First-principles data

CCSD(T)//ωB97X-D3(BJ) gives ion-pair production in the gas phase (e + Si<sub>3</sub>H<sub>8</sub> → Si<sub>2</sub>H<sub>5</sub>⁺ + SiH<sub>3</sub>⁻ + e) (remark: not checked against measurements) a thermochemical threshold at 0 K of 9.45 eV.
PBE0-D3(BJ)//ωB97X-D3(BJ) predicts that the gas-phase dissociative electron attachment e⁻ + TaEtCl3 → TaEtCl2 + Cl⁻ (remark: not checked against measurements; a ground state's spin is unsure) has a thermochemical threshold at 0 K of 1.14 eV.
ωB97M-V//ωB97X-D3(BJ) gives the AlH<sub>2</sub>(AsH<sub>3</sub>)⁻ + H dissociation channel of electron attachment to an isolated AlH<sub>3</sub>(AsH<sub>3</sub>) molecule (remark: not checked against measurements) a thermochemical threshold at 0 K of 2.67 eV.
PBE0-D3(BJ)//ωB97X-D3(BJ) gives the gas-phase dissociative ionization e⁻ + SiHMeCl → SiHCl⁺ + CH3 + 2 e⁻ (remark: not checked against measurements) a thermochemical threshold at 0 K of 11.60 eV.
B2GP-PLYP-D3(BJ)//ωB97X-D3(BJ) predicts that the gas-phase dissociative ionization e⁻ + Ni(CO)2(SMe2) → Ni(CO)(SMe2) + CO⁺ + 2 e⁻ (remark: not checked against measurements) has a thermochemical threshold at 0 K of 15.79 eV.
r²SCAN-D4//ωB97X-D3(BJ) predicts that the gas-phase electron–Si<sub>2</sub>Cl<sub>6</sub> collision process yielding the Si(SiCl<sub>3</sub>)Cl<sub>2</sub>⁺ fragment ion, a neutral Cl atom and 2 free electrons (remark: not checked against measurements) has a thermochemical threshold at 0 K of 12.12 eV.
B2GP-PLYP-D3(BJ)//ωB97X-D3(BJ) predicts that the gas-phase dissociative ionization e⁻ + Mo(NtBu)Br → Mo(NtBu) + Br⁺ + 2 e⁻ (remark: not checked against measurements; a ground state's spin is unsure; spin-contaminated) has a thermochemical threshold at 0 K of 16.15 eV.
r²SCAN-D4//ωB97X-D3(BJ) predicts that the gas-phase dissociative electron attachment e⁻ + SnMeI3 → SnMeI2⁻ + I (remark: not checked against measurements) has a thermochemical threshold at 0 K of -0.65 eV.
PBE0-D3(BJ)//ωB97X-D3(BJ) predicts that the gas-phase dissociative ionization e⁻ + Hacnac → CH3NHC(CH)CH3⁺ (rearranged) + CH3CO + 2 e⁻ (parent molecule: 4-methylamino-3-penten-2-one) has a thermochemical threshold at 0 K of 9.24 eV.
PBE0-D3(BJ)//ωB97X-D3(BJ) gives the gas-phase ion-pair formation e⁻ + SnH2(SiH3) → SnH2⁺ (as loosely held pieces) + SiH3⁻ + e⁻ (remark: not checked against measurements) a thermochemical threshold at 0 K of 8.23 eV.
PBE0-D3(BJ)//ωB97X-D3(BJ) predicts that the gas-phase dissociative ionization e⁻ + WO2Et2 → WO2Et⁺ + C2H5 + 2 e⁻ (remark: not checked against measurements) has a thermochemical threshold at 0 K of 11.39 eV.
PBE0-D3(BJ)//ωB97X-D3(BJ) gives the gas-phase dissociative ionization e⁻ + Ga(vinyl)3 → Ga(vinyl)2⁺ + C2H3 + 2 e⁻ (remark: not checked against measurements) a thermochemical threshold at 0 K of 9.53 eV.
ωB97M-V//ωB97X-D3(BJ) gives the process C<sub>3</sub>F<sub>6</sub>(g) + e⁻ → CF<sub>2</sub>CFCF<sub>2</sub>(g) + F⁺(g) + 2e⁻ (parent molecule: hexafluoropropene) a thermochemical threshold at 0 K of 22.47 eV.
CCSD(T)//ωB97X-D3(BJ) predicts that the reaction (CF<sub>3</sub>)<sub>2</sub>CO(g) + e⁻ → CF<sub>3</sub>CO⁺(g) + CF<sub>3</sub>(g) + 2e⁻ (parent molecule: hexafluoroacetone) has a thermochemical threshold at 0 K of 12.08 eV.
CCSD(T)//ωB97X-D3(BJ) gives the gas-phase dissociative ionization e⁻ + GaCl2(OMe) → GaCl(OMe)⁺ + Cl + 2 e⁻ (remark: not checked against measurements) a thermochemical threshold at 0 K of 12.00 eV.
r²SCAN-D4//ωB97X-D3(BJ) predicts that the gas-phase electron–GeH<sub>2</sub>I<sub>2</sub> collision process yielding the GeHI<sub>2</sub>⁺ fragment ion, a neutral H atom and 2 free electrons (remark: not checked against measurements) has a thermochemical threshold at 0 K of 10.73 eV.
CCSD(T)//ωB97X-D3(BJ) gives the gas-phase electron-impact dissociative ionization CHF<sub>2</sub>CN + e⁻ → CN⁺ + CHF<sub>2</sub> + 2e⁻ (parent molecule: difluoroacetonitrile) a thermochemical threshold at 0 K of 18.78 eV.
CCSD(T)//ωB97X-D3(BJ) predicts that the gas-phase electron–TaCl<sub>4</sub> collision process yielding the TaCl<sub>3</sub>⁺ fragment ion, a neutral Cl atom and 2 free electrons (remark: not checked against measurements) has a thermochemical threshold at 0 K of 11.85 eV.
PBE0-D3(BJ)//ωB97X-D3(BJ) gives the gas-phase dissociative electron attachment e⁻ + Ir(MeCp)(C2H4) → Ir(C2H4) + MeCp⁻ (remark: not checked against measurements) a thermochemical threshold at 0 K of 2.38 eV.
CCSD(T)//ωB97X-D3(BJ) predicts that dissociative electron ionisation of isolated CrI<sub>3</sub> to CrI<sub>2</sub>⁺ + I + 2e⁻ (cation rearranged) (remark: not checked against measurements; some of this molecule's thresholds have a large triples correction; includes a large, rough spin-orbit shift) has a thermochemical threshold at 0 K of 10.62 eV.
ωB97M-V//ωB97X-D3(BJ) gives the SiCl<sub>3</sub>SiHCl⁻ + Cl dissociation channel of electron attachment to an isolated Si<sub>2</sub>HCl<sub>5</sub> molecule (parent molecule: pentachlorodisilane) (remark: not checked against measurements) a thermochemical threshold at 0 K of 1.67 eV.
B2GP-PLYP-D3(BJ)//ωB97X-D3(BJ) predicts that the gas-phase dissociative electron attachment e⁻ + PH(iPr) → PH⁻ + iPr (remark: not checked against measurements) has a thermochemical threshold at 0 K of 1.70 eV.
B2GP-PLYP-D3(BJ)//ωB97X-D3(BJ) gives the gas-phase dissociative electron attachment e⁻ + n-C4H10 → nBu⁻ + H (parent molecule: butane) (remark: not checked against measurements) a thermochemical threshold at 0 K of 4.31 eV.
B2GP-PLYP-D3(BJ)//ωB97X-D3(BJ) predicts that the gas-phase dissociative ionization e⁻ + Zn(EtCp) → Zn + EtCp⁺ + 2 e⁻ (remark: not checked against measurements; a ground state's spin is unsure) has a thermochemical threshold at 0 K of 8.45 eV.
r²SCAN-D4//ωB97X-D3(BJ) predicts that dissociative electron attachment to gas-phase In(OH)<sub>3</sub> producing In(OH)<sub>2</sub>⁻ and OH (remark: not checked against measurements) has a thermochemical threshold at 0 K of 1.05 eV.
CCSD(T)//ωB97X-D3(BJ) gives the reaction MoO<sub>2</sub>HCl(g) + e⁻ → MoO<sub>2</sub>H(g) + Cl⁻(g) (remark: not checked against measurements; some of this molecule's thresholds have a large triples correction) a thermochemical threshold at 0 K of 0.99 eV.
B2GP-PLYP-D3(BJ)//ωB97X-D3(BJ) predicts that TeH(g) + e⁻ → Te⁻(g) + H(g) (remark: not checked against measurements) has a thermochemical threshold at 0 K of 0.81 eV.
PBE0-D3(BJ)//ωB97X-D3(BJ) gives the gas-phase dissociative electron attachment e⁻ + SnMe(OH)2 → SnMe(OH) + OH⁻ (remark: not checked against measurements) a thermochemical threshold at 0 K of 0.83 eV.
B2GP-PLYP-D3(BJ)//ωB97X-D3(BJ) gives dissociative electron ionisation of isolated AsH<sub>2</sub>(CF<sub>3</sub>) to AsH(CF<sub>3</sub>)⁺ + H + 2e⁻ (cation rearranged) (remark: not checked against measurements) a thermochemical threshold at 0 K of 11.82 eV.
B2GP-PLYP-D3(BJ)//ωB97X-D3(BJ) predicts that the gas-phase dissociative electron attachment e⁻ + Hdmae → dmae + H⁻ (parent molecule: 2-dimethylaminoethanol, dmae: 2-dimethylaminoethoxyl radical) (remark: not checked against measurements) has a thermochemical threshold at 0 K of 3.92 eV.
ωB97M-V//ωB97X-D3(BJ) predicts that the gas-phase dissociative electron attachment e⁻ + HfEtCl2 → HfCl2⁻ + C2H5 (remark: not checked against measurements) has a thermochemical threshold at 0 K of 1.53 eV.
B2GP-PLYP-D3(BJ)//ωB97X-D3(BJ) predicts that the electron-induced dipolar dissociation of gaseous AlF<sub>3</sub>(C<sub>2</sub>H<sub>4</sub>) into F⁻ and AlF<sub>2</sub>(C<sub>2</sub>H<sub>4</sub>)⁺ (remark: not checked against measurements) has a thermochemical threshold at 0 K of 10.25 eV.